F-exchanged Ge(100)-(2×1):Cl (one Cl per dimer atom) with 3.1 Cl per nm² converted to F, reaction Cl(surface) + HF(g) → F(surface) + HCl(g), 1.28 nm^2 surface supercell
functional: RPBE//r2SCAN+rVV10
remark: r2SCAN+rVV10 missed its lab check on metals
mean reaction energy between zero coverage and this coverage: 0.24 eV
average ΔE of reaction over the coverage range from 1.6 per nm² to the present coverage: 0.24 eV